Computed values

1. CHCHCHC adsorbed on Rh(100): rev-vdW-DF2 shortest bond from adsorbate C to surface Rh 2.02 Å, longest C-C bond length within the adsorbate 1.47 Å, longest C-H bond length within the adsorbate 1.11 Å